Simulation summary

gaseous P(OH), name: hydroxophosphorus
functional: binary-encounter-Bethe (BEB) theory on Hartree-Fock orbitals with an ωB97M-V threshold
remark: not checked against measurements
electron-impact total ionization cross section (TICS) at 70 eV: 5.23 Å²
electron-impact total ionization cross section (TICS) at 100 eV: 5.05 Å²
electron-impact total ionization cross section (TICS) at 200 eV: 3.98 Å²
electron-impact total ionization cross section (TICS) at 500 eV: 2.33 Å²
electron-impact total ionization cross section (TICS) at 1000 eV: 1.41 Å²

cubic PtAl [P2$_1$3, #198], freestanding 1.03 nm thick membrane with (110) surface orientation, made, 18-atomic-layer slab, Al-terminated on both sides, unrelaxed spacing of 0.65 Å to the subsurface Al/Pt layer, T = 300 K, transport along [1$\bar{1}$0]
functional: PBEsol on rescaled r2SCAN geometries
remark: not checked against measurements
Sharvin conductance per width G$_{Sh}$/W at a Fermi-level offset of -0.2 eV: 6.00 G₀/nm
Sharvin conductance per width G$_{Sh}$/W at a Fermi-level offset of -0.1 eV: 5.77 G₀/nm
Sharvin conductance per width G$_{Sh}$/W at a Fermi-level offset of +0.1 eV: 5.02 G₀/nm
Sharvin conductance per width G$_{Sh}$/W at a Fermi-level offset of +0.2 eV: 4.90 G₀/nm

hydroxylated (0001) face of hexagonal-phase La$_2$O$_3$ in a rearranged configuration with OH, after exchanging 0.8 OH per square nanometer for chlorine, 1.20 nm^2 surface supercell
functional: r2SCAN+rVV10
E$_{VBM}$ − E$_{vac}$ for the upper half of the slab: -4.94 eV
vacuum-referenced CBM projected on the upper half of the slab: -0.93 eV

H/Ge(100)-(2×1) with H-Ge-Ge-H dimers, etch step (*Ge)2(*GeH)GeH + HBr(g) → (*Ge)2(*GeH)GeBr + H2(g) (HBr replacing H), supercell cross-section 1.28 nm²
functional: transition-state theory on rev-vdW-DF2//r2SCAN+rVV10
remark: r2SCAN+rVV10 missed its lab check on barriers; a lower path may exist
log10 of the rate of passage through the TS in s⁻¹ per free site from the gas-phase reactant at 1 Torr and 25 °C: -8.9
log10 of the rate of passage through the TS in s⁻¹ per free site from the gas-phase reactant at 1 Torr and 250 °C: -3.6
log10 of the rate of passage through the TS in s⁻¹ per free site from the gas-phase reactant at 1 Torr and 600 °C: -0.6
decadic logarithm of the barrier-crossing rate constant in s⁻¹ from the adsorbed state at 25 °C: -2.5
decadic logarithm of the barrier-crossing rate constant in s⁻¹ from the adsorbed state at 250 °C: 4.0